| Compound | Symmetry | Case | Method | Total spin moment ms of the cell [Bohr magnetons] | Maximum atom-resolved spin moment [Bohr magnetons] |
|---|---|---|---|---|---|
| double perovskite Sr2AlTaO6 | Fm-3m | As substituting for O, 1 in 24 | DFT (PBEsol) | 1.001 | 0.305 |